Simulation summary

WC predicts that FeAu4Zn3 in P4/mmm has a density of states within about 0.4 eV of the Fermi level of 0.453 states/eV per atom, a spin polarisation near the Fermi level of -40.56 % and a largest spin moment on one atom of 2.990 μB.
DFT-HSE06 gives a C_{S}^0 center in Sc8C3NS3 in R-3m (calculated in a cell of 30 atoms) (remark: doubtful: the average over energy may be far from the value at the Fermi level itself, and can even change the other way) a density of states within about 0.4 eV of the Fermi level of 0.162 states/eV per atom.
DFT-HSE06 gives a Zr_{La} center in La2RuNi3 in R-3m (substituted fraction x = 1/8) a density of states within about 0.4 eV of the Fermi level of 0.528 states/eV per atom.
DFT (LDA) gives Y6ZnSe5 in C2/m a density of states within about 0.4 eV of the Fermi level of 0.400 states/eV per atom.
DFT (LDA) gives a Nb_{Ti} center in TiMoS4 in P-6m2 (11.1% Nb-doped) a density of states within about 0.4 eV of the Fermi level of 0.310 states/eV per atom.
DFT-PBEsol gives an Ir_{Fe} center in Sr3RuFe2O9 in P-3m1 (substituted fraction x = 1/6) a density of states within about 0.4 eV of the Fermi level of 0.393 states/eV per atom, a spin polarisation near the Fermi level of 11.17 %, a net spin moment of the cell of 25.73 μB and a largest spin moment on one atom of 3.305 μB.
MS1 gives Ru substituting for Fe in MgFeIr2 in P4/mmm (1 in 8) a density of states within about 0.4 eV of the Fermi level of 0.743 states/eV per atom, a spin polarisation near the Fermi level of 6.85 %, a net spin moment of the cell of 1.583 μB and a largest spin moment on one atom of 2.501 μB.
DFT-PBEsol predicts that Ta3WMo8 in P1 has a density of states within about 0.4 eV of the Fermi level of 0.499 states/eV per atom.
DFT-r2SCAN predicts that Sc2Rh5ZnB2 in P4/mbm has a density of states within about 0.4 eV of the Fermi level of 0.347 states/eV per atom.
r2SCAN+rVV10 predicts that a Hf_{Zr} center in ZrHg in P4/mmm (substituted fraction x = 1/16) has a density of states within about 0.4 eV of the Fermi level of 0.886 states/eV per atom.
HISS predicts that a Ga_{Zn} center in Mg5Zn in R32 (substituted fraction x = 1/8) has a density of states within about 0.4 eV of the Fermi level of 0.283 states/eV per atom.
DFT-PBEsol gives a Fe_{Ca} center in infinite-layer CaCuO2 (substituted fraction x = 1/8) a density of states within about 0.4 eV of the Fermi level of 0.242 states/eV per atom, a spin polarisation near the Fermi level of -11.50 %, a net spin moment of the cell of 4.616 μB and a largest spin moment on one atom of 3.818 μB.